First-principles data

Within WC, LaLiMgPd2 (I-4m2) (uniaxially strained by +0.8% along [100]) is found to have a density of states within about 0.2 eV of the Fermi level of 0.483 states/eV per atom. PtRu (Pm-3m) (with the lattice vectors of RuAl) was studied in DFT (r2SCAN), where its density of states within about 0.2 eV of the Fermi level equals 1.103 states/eV per atom and its mean Fermi velocity equals 4.974 10⁵ m/s. Within DFT-PBEsol, NbV2Zn3 (C2/m) (with the lattice vectors of NbV2Al3) is found to have a density of states within about 0.2 eV of the Fermi level of 0.866 states/eV per atom. BiHfZn (I4/mmm) was studied in hybrid DFT (HSE06), where its density of states within about 0.2 eV of the Fermi level equals 0.377 states/eV per atom. InPd2Ti (P4/mmm) was studied in DFT (r2SCAN), where its density of states within about 0.2 eV of the Fermi level equals 0.538 states/eV per atom and its mean Fermi velocity equals 3.625 10⁵ m/s. Within hybrid DFT (HSE06), AgAlC2V4 (P-6m2) is found to have a density of states within about 0.2 eV of the Fermi level of 0.415 states/eV per atom. CaGaIn5 (P4/mmm) was studied in DFT (r2SCAN), where its density of states within about 0.2 eV of the Fermi level equals 0.371 states/eV per atom. CaCd2La (Fm-3m) (with the lattice vectors of CaLaRh2) was studied in mBEEF, where its density of states within about 0.2 eV of the Fermi level equals 0.511 states/eV per atom and its mean Fermi velocity equals 6.005 10⁵ m/s. LuSn2Zn (P4/nmm) was studied in DFT-PBEsol, where its density of states within about 0.2 eV of the Fermi level equals 0.416 states/eV per atom. Within BEEF-vdW, L12 Rh3Ta is found to have a density of states within about 0.2 eV of the Fermi level of 0.584 states/eV per atom and a mean Fermi velocity of 4.959 10⁵ m/s. Al3As5Sb2 (I-4m2) (under 3 GPa) was studied in GAM, where its density of states within about 0.2 eV of the Fermi level equals 0.198 states/eV per atom. Within DFT-PBEsol, Ti5Ir (Cmmm) is found to have a density of states within about 0.2 eV of the Fermi level of 1.367 states/eV per atom, a shear modulus (Hill average) of 54.39 GPa, a Young's modulus (Hill average) of 145.3 GPa, a Drude plasma energy (mean over directions) of 3.851 eV, a resistivity times mean free path, ρλ (mean over directions) of 8.857 10⁻¹⁶ Ω m² and a Poisson's ratio (Hill average) of 0.336.